{"formula": "amorphous InGaZnO4 of low density (5.53 g/cm³)", "case": "H atom (neighbours Ga at 1.65 Å (which has 3 O), In at 2.07 Å (5 O); nearest O at 2.77 and 2.79 Å) at an O vacancy holding one H (charge +1; as H on metal; the missing O was bonded to 3 In and 1 Ga; nearest metals Ga at 1.9 Å, In at 2.2 Å, In at 2.4 Å, In at 2.6 Å and Zn at 3.3 Å)", "xc": "LAK on r2SCAN geometries", "remark": "such values missed their lab check, which had only other elements; a learned potential made the glass; includes a lasting rearrangement of the glass", "²H quadrupolar coupling constant (C_Q) [MHz]": 0.065, "η (EFG)": 0.29}
{"formula": "gaseous ZnEtI", "case": "name: ethyliodozinc", "xc": "CCSD(T)//ωB97X-D3(BJ)", "ionisation energy (vertical) [eV]": 9.49}
{"formula": "gaseous BeCl2", "case": "name: beryllium dichloride", "xc": "binary-encounter-Bethe (BEB) theory on Hartree-Fock orbitals with an ωB97M-V threshold", "remark": "not checked against measurements", "ionization rate constant K_iz for Maxwellian electrons at T_e = 2 eV [m³/s]": 1.1e-16, "ionization rate constant K_iz for Maxwellian electrons at T_e = 3 eV [m³/s]": 1.2e-15, "ionization rate constant K_iz for Maxwellian electrons at T_e = 5 eV [m³/s]": 9.4e-15, "ionization rate constant K_iz for Maxwellian electrons at T_e = 10 eV [m³/s]": 5.4e-14}
{"formula": "Pd3In", "sg": "Pm-3m", "xc": "DFT-HSE06", "remark": "not checked against measurements", "ρλ at constant λ [×10⁻¹⁶ Ω m²]": 11.3}
{"formula": "amorphous In-Ga-Zn oxide (In:Ga:Zn = 1:3:2)", "case": "O vacancy (charge +1; the missing O was bonded to 1 In, 1 Ga and 1 Zn; nearest metals Zn at 1.7 Å, Ga at 1.9 Å, In at 2.6 Å, Ga at 3.0 Å and Ga at 3.0 Å)", "xc": "DFT-HSE06", "remark": "not checked against measurements; a learned potential made the glass", "ΔE vs. the mean of the q+1 and q−1 charge states (state q never stable if ΔE > 0) [eV]": 0.67}
{"formula": "the reaction Ta(N(CH3)2)3(NH)* → Ta(N(CH3)2)3N* + H* on N-terminated ε-TaN(10-11)", "xc": "rev-vdW-DF2", "TS N···H distance (bond cleavage) [angstrom]": 1.35, "transition-state imaginary-mode wavenumber with immobile slab atoms, sign dropped [cm-1]": 1473, "net atomic Bader charges summed over the adsorbate in the transition state [e]": -0.55, "zero-point energy correction to the forward activation energy [eV]": -0.10}
{"formula": "Fe adatom on free-standing monovacancy graphene (one C atom missing)", "xc": "RPBE on r2SCAN+rVV10 geometries", "remark": "not checked against measurements; an electronic state is unsure; leaving the opening costs more", "cross-layer diffusion barrier starting at the landing site [eV]": 2.71}
{"formula": "octafluorocyclobutane adsorbed on TiN(111), with a full layer of NH in the places of the next N", "case": "molecular adsorption, coverage 1.08 nm⁻²", "xc": "r2SCAN+rVV10", "remark": "an idealized termination", "net Bader charge of the adsorbate [e]": -0.05, "change in surface work function due to the adsorbate [eV]": 0.03}
{"formula": "hexagonal molybdenum phosphide", "sg": "P-6m2", "case": "freestanding (0001) thin film (t = 1.75 nm), 11 atomic layers, symmetric P termination", "xc": "PBEsol on rescaled r2SCAN geometries", "remark": "this method missed its lab check on elements' work functions", "Φ [eV]": 5.51}
{"formula": "anatase TiO2 with 2 In for Ti and 2 F for O in 8 formula units", "case": "lowest arrangement found, stress-free, space group P-421m, the ideal anatase cell's axes a ≤ b", "xc": "DFT-PBEsol", "remark": "the same calculation in PBEsol on the r2SCAN+rVV10 structure missed its lab check", "optical relative permittivity parallel to a": 5.56, "high-frequency dielectric constant along b": 5.56, "ε^∞_cc": 5.52}
{"formula": "cubic scandium trialuminide", "sg": "Pm-3m", "case": "O at a vacancy trap on the Sc sublattice, O coordination: 3 Al, incl. E_f(V_Sc) vs. elemental Sc, O source: O2 gas", "xc": "r2SCAN+rVV10 on rescaled r2SCAN geometries", "remark": "not checked against measurements", "heat of solution without zero-point correction [eV]": -0.83, "energy of dissolution (r2SCAN ZPVE included) [eV]": -0.80}
{"formula": "Co at the fcc Ir Σ5 (310)[001] symmetric tilt GB", "case": "A = 0.94 nm² per solute", "xc": "RPBE", "remark": "only its sign in r2SCAN was checked against measurements", "free-surface minus interface segregation energy per solute atom (Rice-Wang, negative = embrittling), with the most stable site on either fracture surface [eV]": -0.40}
{"formula": "one Cr atom on free-standing graphene with a six-atom hole (one ring) whose 6 rim atoms each carry one F", "case": "where it lands, in a periodic sheet of 72 atoms", "xc": "r2SCAN+rVV10", "work function on the side with the atom [eV]": 3.62}
{"formula": "Hf3Te2", "sg": "I4/mmm", "case": "r2SCAN structure", "xc": "DFT-PBEsol", "remark": "without dispersion, so weakly bound layers or chains may lie too far apart", "areal ballistic conductance for transport normal to the (001) plane [×10¹⁵ S/m²]": 0.0715, "areal ballistic conductance for transport normal to the (100) plane [×10¹⁵ S/m²]": 0.344, "areal ballistic conductance for transport normal to the (110) plane [×10¹⁵ S/m²]": 0.335, "areal ballistic conductance for transport normal to the (101) plane [×10¹⁵ S/m²]": 0.338, "areal ballistic conductance for transport normal to the (111) plane [×10¹⁵ S/m²]": 0.332}
{"formula": "gas-phase reaction SF3 → SF2 + F", "xc": "ωB97M-V//PBE0-D3(BJ)", "remark": "not checked against measurements", "BDE at 298 K [kJ/mol]": 239.5, "Gibbs free energy change of the reaction at 298 K and 1 bar [kJ/mol]": 204, "Gibbs free energy change of the reaction at 500 K and 1 bar [kJ/mol]": 179, "Gibbs free energy change of the reaction at 700 K and 1 bar [kJ/mol]": 155}
{"formula": "amorphous In-Ga-Zn oxide (In:Ga:Zn = 4:2:3)", "case": "In atom (neighbours O at 2.09, 2.11, 2.12, 2.15 and 2.17 Å; nearest metal Zn at 3.07 Å; 3.59 Å from the defect) at interstitial H (charge +1; as a hydroxyl; nearest metals Zn at 2.3 Å, In at 2.6 Å, In at 2.6 Å, Zn at 2.6 Å and In at 3.0 Å)", "xc": "HSE06 on r2SCAN geometries", "remark": "such values missed their lab check, which had only other elements; a learned potential made the glass; the structure isn't a minimum in HSE06; includes a lasting rearrangement of the glass", "¹¹⁵In NQCC (C_Q) [MHz]": -209, "η (EFG)": 0.71}